Computed values

formula & space group & case & method & polycrystalline shear modulus in the Voigt-Reuss-Hill approximation [GPa] & Young's modulus E in the Hill approximation [GPa] & VRH Poisson's ratio & isotropic aggregate VP [km/s] & speed of sound (shear waves, polycrystal) [km/s] & Debye temperature ΘD from the average sound velocity [K] \\
\hline
NbZrW2C4 & P2/m & on the lattice of HfZrW2C4 & PET-OMAD-S (machine-learned potential) & 144.2 & 367.5 & 0.275 & 6.455 & 3.598 & 533.4 \\
Pd4PtNi5 & C2/m & - & SevenNet-0 (machine-learned potential) & 46.15 & 128.4 & 0.392 & 4.764 & 2.011 & 285.7 \\